DFT results

1. MnFe6Ga3 (space group P21/m): r2SCAN ΔE_f -0.05 eV atom⁻¹